Computed values

crystal, space group, system, theory, result
Ag6Pd2Pt(100) slab, C2/m, film thickness 16.9 Å, LDA, "near-Fermi-level density of states (DOS, window half-width ≈ 0.2 eV) 0.321 states/eV per atom"
NbPtCu, -, "(11-20) film, about 9 Å thick", LDA, "near-Fermi-level density of states (DOS, window half-width ≈ 0.2 eV) 0.918 states/eV per atom"
In8N3P2As3, Pm, -, HISS, calculated HOMO-LUMO energy gap ΔE_HL 0.051 eV
AlAgS2, P3m1, "substitutional Co impurity at the Ag site, 25% Co doping", PBEsol, net spin magnetisation per cell 2 Bohr magnetons; maximum site-projected spin moment 1.703 Bohr magnetons
CsSrSbBr6, P312, "(11-20) surface, 3.8 Å film", r2SCAN, average nearest-neighbor distance ⟨d_NN⟩ 2.828 Å; separation of the film's two opposite outermost atomic planes 3.678 Å; minimum interatomic distance 2.631 Å
TaZr3Y3N8, R-3m, "substitutional Hf impurity at the Zr site, on 1 of 12 sublattice sites", SG4, "near-Fermi-level density of states (DOS, window half-width ≈ 0.4 eV) 0.180 states/eV per atom"
ordered Cd0.4Zn0.6Se, R3m, -, r2SCAN, calculated minimum direct energy gap 1.260 eV
Pt2FeTi, I4/mmm, -, HSE12s, calculated bandgap 0.00 eV
Ag2AuGaF6, C2/m, -, PBE0-1/3, calculated widest DOS gap near the Fermi level E_F 4.370 eV; calculated HOMO-LUMO energy gap ΔE_HL 4.370 eV
Sn3Y10As3, P-62m, -, LDA, "near-Fermi-level density of states (DOS, window half-width ≈ 0.4 eV) 0.750 states/eV per atom"
Cu2Ir3(10-11) slab, R-3m, film thickness 9.2 Å, r2SCAN, surface formation energy 2.60 J/m^2
Ru3Y2Ge5, C2/c, "substitutional In impurity at the Ge site (4-fold site), on 1 of 20 sublattice sites", r2SCAN, unit-cell edge length a 13.74 Å; lattice parameter b 9.803 Å; cell length c 5.804 Å; avg. dopant–NN distance (4 neighbors) 2.670 Å; change in cell volume per atom 1.055 %
Al2GaRu3(010) slab, Cmmm, film thickness 6.3 Å, r2SCAN, "near-Fermi-level density of states (DOS, window half-width ≈ 0.2 eV) 0.869 states/eV per atom"
GaFe6Si, P4/mmm, "substitutional Li impurity at the Ga site, on 1 of 4 sublattice sites", PBEsol, unit-cell edge length a 3.953 Å; cell length c 5.587 Å; avg. dopant–NN distance (8 neighbors) 2.418 Å; change in cell volume per atom -0.501 %
LaCdInGaAl4, P4mm, -, r2SCAN, "near-Fermi-level density of states (DOS, window half-width ≈ 0.4 eV) 0.340 states/eV per atom"
ZrRb2Sb2, Ibam, -, PET-OMat-S (machine-learned potential), compression modulus 15 GPa